Simulation summary

Calculations on cubic Co₂Al₃Si (cobalt aluminum silicide) [#227] with DFT-r2SCAN yield an elastic constant (C11) of 319 GPa, an elastic constant (C12) of 87.4 GPa and an elastic constant (C44) of 101 GPa.
With r2SCAN+U, we obtain for CoMnV4O12 [P1] an elastic constant (C11) of 111 GPa, an elastic constant (C12) of 41.1 GPa, an elastic constant (C13) of 40.4 GPa, an elastic constant (C22) of 103 GPa, an elastic constant (C23) of 27.7 GPa and an elastic constant (C33) of 102 GPa.
With DFT-r2SCAN, we obtain for orthorhombic Sr-Au compound Sr₃Au₄ [#71] an elastic constant (C44) of 17.3 GPa, an elastic constant (C55) of 14.0 GPa and an elastic constant (C66) of 28.9 GPa.
Calculations on K2Cr2US6 [C2/m] with DFT-r2SCAN yield an elastic constant (C11) of 93.9 GPa, an elastic constant (C12) of 34.7 GPa, an elastic constant (C13) of 17.7 GPa, an elastic constant (C22) of 92.1 GPa, an elastic constant (C23) of 21.1 GPa and an elastic constant (C33) of 66.6 GPa.